Q: What does r2SCAN+SOC give for La2Rh3Hg (R-3m) (remark: doubtful: it includes the strain energy of another functional's geometry)?
A: The heat of formation is -0.64 eV per atom.

Q: What does DFT-r2SCAN give for SrGe2Sb2 (C2/m)?
A: The cell parameter a is 7.391 Å, the b-axis length is 4.277 Å, the lattice constant c is 9.399 Å, the ρ is 5.516 g/cm3, the mean nearest-neighbour distance is 2.897 Å and the average bond length from Sr to its 6 closest atoms is 3.342 Å.